First-principles data

crystal	symmetry	functional	formation enthalpy [eV/atom]	observed
triclinic Ru6Bi4O19	P1, no. 1	DFT-r2SCAN	-1.14	-
orthorhombic Pt3CdO6	Cmmm, no. 65	DFT-r2SCAN	-0.84	-
tetragonal SnZn2SiN4	I-4, no. 82	DFT-r2SCAN	-0.50	-
monoclinic ZnCu2SiSe3S	Cm, no. 8	DFT-r2SCAN	-0.53	-
orthorhombic ZnAg2Ba2O2Se2	Cmce, no. 64	DFT-r2SCAN	-1.61	-
orthorhombic MgSr3GeN4	Pnna, no. 52	DFT-r2SCAN	-0.85	-
AcOCl	P4/nmm	DFT-r2SCAN	-3.52	-
cubic BiYBa2O6	Pn-3, no. 201	DFT-r2SCAN	-2.67	-
monoclinic PdGeS3	C2/m, no. 12	r2SCAN+rVV10	-0.43	-
LaCrO4	P21/c	r2SCAN+U	-2.79	-
orthorhombic cobalt sulfoantimonide (CoSbS)	Pbca, no. 61	DFT-r2SCAN	-0.37	-
cubic GeSe2O6	Pa-3, no. 205	DFT-r2SCAN	-1.12	-
2H-niobium(IV) sulfide	-	r2SCAN+rVV10	-1.23	NbS2 (phase not stated): formation enthalpy -356 kJ/mol, or -1.23 eV/atom (298.15 K)
cubic Hf3GeO8	P-43m, no. 215	DFT-r2SCAN	-3.30	-
tetragonal In3CuAs2Te2	P-4m2, no. 115	r2SCAN+rVV10	-0.34	-
cubic In7PtGeO8	F-43m, no. 216	DFT-r2SCAN	-1.53	-